{"formula": "In₂AgLiS₄", "sg": "I-4", "xc": "r2SCAN+rVV10", "volume [Å³/atom]": 23.3}
{"formula": "Ga3AlP4", "sg": "P-43m", "case": "Ge on P's site", "xc": "the study of a defect (r2SCAN, against HSE06's band edges)", "defect's formation energy in mid-gap, under the growth that favours it [eV]": 0.57}
{"formula": "Ga₄HgSb₄Te", "sg": "R3m", "case": "Ni in an interstitial position", "xc": "the study of a defect (r2SCAN, against HSE06's band edges)", "defect's formation energy in mid-gap, under the growth that favours it [eV]": 1.92, "interstitial's formation energy in mid-gap, from its element [eV]": 1.34}
{"formula": "wolframite-type NbScO₄", "xc": "an optimally tuned hybrid (PBE-based)", "tuned share of exact exchange at short range [%]": 23.0, "spread of the Wannier function that it's tuned on [Å²]": 1.12}
{"formula": "Ga₂Ni₂Si", "sg": "P-3m1", "xc": "DFT (r2SCAN)", "density [g/cm³]": 7.27, "energy above competing phases [meV/atom]": 22, "cohesive energy [eV/atom]": 4.33, "states at Fermi level [per eV per atom]": 0.24}
{"formula": "alpha-CaGe₂", "xc": "DFT (r2SCAN)", "magnetic moment [μB/atom]": 0.00}
{"formula": "C₃S₂", "sg": "Cmce", "xc": "r2SCAN+rVV10", "lattice energy [kJ/mol]": 52.2}
{"formula": "Sm₄O₄Se₃", "sg": "Amm2", "xc": "r2SCAN+rVV10", "remark": "4f moments left out", "magnetic moment [μB/atom]": 0.00}
{"formula": "Sc11Ga20MoO48", "sg": "F222", "xc": "hybrid DFT (HSE06)", "calculated band gap [eV]": 2.06}
{"formula": "SrB2S4", "sg": "R-3", "xc": "hybrid DFT (HSE06)", "calculated least direct gap [eV]": 3.94, "calculated band gap with spin-orbit coupling [eV]": 3.94}
{"formula": "ordered Zr₀.₂₅Ti₀.₇₅N(010) surface", "sg": "Cmmm", "xc": "DFT (r2SCAN)", "surface energy [J/m2]": 1.49}
{"formula": "inverse perovskite AlSc₃C(210) surface", "xc": "r2SCAN+rVV10", "work function [eV]": 3.32}
{"formula": "Ta₅N₆(11-23) surface", "sg": "P6₃/mcm", "xc": "DFT (r2SCAN)", "surface energy [J/m2]": 2.22}
{"formula": "RhBiTe(100) surface", "sg": "P2₁3", "xc": "r2SCAN+rVV10", "surface energy [J/m2]": 0.98}
{"formula": "LiNb3Cl8", "sg": "Cmce", "xc": "DFT (r2SCAN)", "density [g/cm³]": 3.27, "energy above competing phases [meV/atom]": -2, "cohesive energy [eV/atom]": 4.24}
{"formula": "half-Heusler BiMgLi(110) surface", "xc": "DFT (r2SCAN)", "surface energy [J/m2]": 0.48}